DFT results

Compound  Case  Method  Remark  Energetically favored charge state across the whole bandgap of monolayer (ML) MoS2 [e]
an O vacancy near the interface of amorphous HfO2 on monolayer MoS2  5.0 Å into the amorphous HfO2 from interface 2, at a site bonded to 3 Hf  TASK  one site in one model; shallow levels aren't counted; the defect moves or rebonds away from this site; a lower structure may be missing  2